- underdense amorphous InGaZnO4 of density 5.53 g/cm³, Ga atom (bonded to 4 O; 3.93 Å from the defect) at interstitial H (charge +1; as a hydroxyl; nearest metals Zn at 2.4 Å, Ga at 2.6 Å, Ga at 2.6 Å, In at 3.1 Å and Zn at 3.2 Å): DFT-r2SCAN (remark: not checked against measurements; a learned potential made the glass; without the cell's charged background, about 0.2 eV higher per unit of positive charge; with the core hole its sign may differ) initial-state Ga 1s core-level shift (CLS) from the mean Ga binding energy in the defect-free film 0.06 eV, initial-state Ga 1s core-level shift (CLS) from the same atom's binding energy in the pristine structure 0.01 eV